Simulation summary

r2SCAN+rVV10 predicts that CdF2(110) with a Sn(100) overlayer (remark: this method failed a lab check: a work of adhesion's change between two substrates) has a work of separation of 0.64 J/m², a work of adhesion (at most twice the metal's surface energy) of 0.64 J/m² and a contact angle of 85 degrees. r2SCAN+rVV10 gives SrHCl(001)/Si3Ge(210) [diamond structure (310)] a work of separation of 0.18 J/m², a shortest distance across of 2.91 Å and an interface dipole of -0.28 eV. r2SCAN+rVV10 gives CaMoO4(112)/TeO2(110) a work of separation of 0.65 J/m², a shortest distance across of 2.45 Å and an interface dipole of 0.41 eV. r2SCAN+rVV10 predicts that Pbam Bi2Al4O9(100) on P4/nmm LaCuOSe(102) has a work of separation of 0.49 J/m², a shortest distance across of 2.07 Å and an interface dipole of -1.21 eV.